Task: estimate the transition-state theory on RPBE//r2SCAN+rVV10 result for the etch step (*Ge)(*GeF)2GeF + NH3(g) → (*Ge)(*GeF)2Ge(NH2) + HF(g) (NH3 replacing F) on Ge(110) capped by a monolayer of F, one on each topmost Ge (1.36 nm² cell) (remark: r2SCAN+rVV10 missed its lab check on barriers).
Answer: log10(rate/s⁻¹) per free site, from the gas at 1 Torr and 250 °C -1.9, log10(rate/s⁻¹) per free site, from the gas at 1 Torr and 600 °C -0.5, base-10 logarithm of the forward rate constant in s⁻¹ at 25 °C, with the adsorbed state as the initial state -0.2, base-10 logarithm of the forward rate constant in s⁻¹ at 250 °C, with the adsorbed state as the initial state 5.0 and base-10 logarithm of the forward rate constant in s⁻¹ at 600 °C, with the adsorbed state as the initial state 7.7

Q: What does transition-state theory on rev-vdW-DF2//r2SCAN+rVV10 give for the ligand transfer F* + SOCl2 → Cl* + SOFCl, which hands Cl to a top La atom (originally bonded to 9 F) on LaF$_{3}$(0001) (1.33 nm² cell) (remark: r2SCAN+rVV10 missed its lab check on barriers; a lower path may exist)?
A: The log10(rate/s⁻¹) per free site, from the gas at 1 Torr and 150 °C is -10.9, the log10(rate/s⁻¹) per free site, from the gas at 1 Torr and 250 °C is -8.6, the log10(rate/s⁻¹) per free site, from the gas at 1 Torr and 350 °C is -7.0, the base-10 logarithm of the forward rate constant in s⁻¹ at 150 °C, with the adsorbed state as the initial state is -5.4, the base-10 logarithm of the forward rate constant in s⁻¹ at 250 °C, with the adsorbed state as the initial state is -1.9 and the base-10 logarithm of the forward rate constant in s⁻¹ at 350 °C, with the adsorbed state as the initial state is 0.5.

Q: What does transition-state theory on r2SCAN+rVV10 give for the reaction O-SiH2(NEt2)* + N2H4 → O-SiH2(NHNH2)* + HNEt2 (co-reactant's ligand exchange; following O-H* + SiH2(NEt2)2 → O-SiH2(NEt2)* + HNEt2; the grafted Si is bonded to one O of the surface) on SiO$_{2}$(101) (α-cristobalite, 4.9 single silanols/nm²) (1.63 nm² cell) (remark: this method missed its lab check on barriers; a higher saddle may lie on the way; the products lie above the transition state)?
A: The log10(r/s⁻¹) per free site from the gas at 1 Torr and 100 °C is 1.6, the log10(r/s⁻¹) per free site from the gas at 1 Torr and 200 °C is 1.2, the log10(r/s⁻¹) per free site from the gas at 1 Torr and 300 °C is 0.9, the log10(r/s⁻¹) per free site from the gas at 1 Torr and 400 °C is 0.8, the log_10 k(100 °C) for barrier crossing by the adsorbed reactant (k in s⁻¹) is 2.3 and the log_10 k(200 °C) for barrier crossing by the adsorbed reactant (k in s⁻¹) is 4.2.

Task: estimate the transition-state theory on r2SCAN+rVV10 result for the etch step (*Si)2SiCl2 + HCl(g) → (*Si)SiCl3 + *SiH (HCl breaking the Si-Si back bond; once the site has reacted with 1 Cl2) on chlorine-passivated Si$_{0.5}$Ge$_{0.5}$(100)-2×1 surface with a single Cl bonded to every dimer atom (at the Si that starts bonded to Cl at 2.04, Cl at 2.06, Si at 2.33 and Si at 2.33 Å, whose 2.33 Å bond breaks, 1.22 nm² cell) (remark: this method missed its lab check on barriers; includes the strain of a crowded layer; one random arrangement of the alloy).
Answer: log10(r/s⁻¹) for barrier crossing per vacant site from the gas at 1 Torr and 25 °C -23.5, log10(r/s⁻¹) for barrier crossing per vacant site from the gas at 1 Torr and 250 °C -12.4, log10(r/s⁻¹) for barrier crossing per vacant site from the gas at 1 Torr and 600 °C -6.3, log10 of the forward rate constant (s⁻¹) at 25 °C, starting from the adsorbed reactant -17.3 and log10 of the forward rate constant (s⁻¹) at 250 °C, starting from the adsorbed reactant -5.2

Task: estimate the transition-state theory on r2SCAN+rVV10 result for the etch step (*Si)SiBr3 + Br(g) → *Si• + SiBr4(g) (Br• breaking the last Si-Si back bond; once the site has reacted with 2 HBr) on Si(111) capped by a monolayer of H, one on each topmost Si (1.15 nm² cell) (remark: this method missed its lab check on barriers; semilocal DFT tends to lower or remove radicals' barriers; the path was followed in a higher electronic state; without the halogen atom's spin-orbit coupling).
Answer: log10(rate/s⁻¹) per free site, from the gas at 1 Torr and 25 °C 0.2, log10(rate/s⁻¹) per free site, from the gas at 1 Torr and 250 °C 1.9 and log10(rate/s⁻¹) per free site, from the gas at 1 Torr and 600 °C 2.9

Q: What does transition-state theory on ωB97M-V//r2SCAN+rVV10 give for the ligand transfer F* + AlCl2(CH3) → Cl* + AlFCl(CH3), which hands Cl to a top Hf atom (originally bonded to 5 F and 3 O) on fluorinated ($\bar{1}$11) surface of monoclinic HfO$_{2}$ with 18.3 F atoms per nm² (1.31 nm² cell) (remark: r2SCAN+rVV10 missed its lab check on barriers; a higher saddle may lie on the way; a lower path may exist; other bonds change too; the barrier may be largely the molecule's release from another site; the products lie above the transition state; the starting site has a lower form; the surface is metastable, as it has a lower form)?
A: The log10(rate/s⁻¹) per free site, from the gas at 1 Torr and 350 °C is -1.6, the base-10 logarithm of the forward rate constant in s⁻¹ at 150 °C, with the adsorbed state as the initial state is -5.3, the base-10 logarithm of the forward rate constant in s⁻¹ at 250 °C, with the adsorbed state as the initial state is -1.9 and the base-10 logarithm of the forward rate constant in s⁻¹ at 350 °C, with the adsorbed state as the initial state is 0.4.

Q: What does transition-state theory on r2SCAN+rVV10 give for the ligand transfer F* + TiCl4 → Cl* + TiFCl3, which hands Cl to a top Zr atom (originally bonded to 6 F) on amorphous ZrF$_{4}$ (1.39 nm² cell) (remark: this method missed its lab check on barriers; a higher saddle may lie on the way; one site of one small amorphous model; the products lie above the transition state)?
A: The log10(rate/s⁻¹) per free site, from the gas at 1 Torr and 350 °C is 4.3.

Task: estimate the transition-state theory on ωB97M-V//r2SCAN+rVV10 result for the reaction NH3 → NH2* + H* (dissociative adsorption) on GaAs(110) surface without adsorbates (1.35 nm² cell) (remark: r2SCAN+rVV10 missed its lab check on barriers).
Answer: log10(rate/s⁻¹) per free site from the gas at 1 Torr, 400 °C -3.5, base-10 logarithm of the rate constant (s⁻¹) at 100 °C, with the adsorbed state as the initial state -14.4, base-10 logarithm of the rate constant (s⁻¹) at 200 °C, with the adsorbed state as the initial state -8.6, base-10 logarithm of the rate constant (s⁻¹) at 300 °C, with the adsorbed state as the initial state -4.7 and base-10 logarithm of the rate constant (s⁻¹) at 400 °C, with the adsorbed state as the initial state -2.0